DFT results

Calculations on the gas-phase dissociative electron attachment e⁻ + InH2Br → InHBr⁻ + H with B2GP-PLYP-D3(BJ)//ωB97X-D3(BJ) (remark: not checked against measurements) yield a thermodynamic energy threshold E_thr at 0 K of 0.57 eV.

With PBE0-D3(BJ)//ωB97X-D3(BJ), we obtain for the EI fragmentation AsH₂(NCO) + e⁻ → [NCO]⁺ + AsH₂ + 2e⁻ (gas phase) (remark: not checked against measurements) a thermodynamic energy threshold E_thr at 0 K of 14.89 eV.

Calculations on the gas-phase dissociative ionization e⁻ + OPh → Ph⁺ + O + 2 e⁻ (parent molecule: phenoxyl radical) with CCSD(T)//ωB97X-D3(BJ) (remark: not checked against measurements) yield a thermodynamic energy threshold E_thr at 0 K of 13.57 eV.

With r2SCAN-D4//ωB97X-D3(BJ), we obtain for the PO + O⁻ channel of DEA to gaseous PO₂ (remark: not checked against measurements) a thermodynamic energy threshold E_thr at 0 K of 3.95 eV.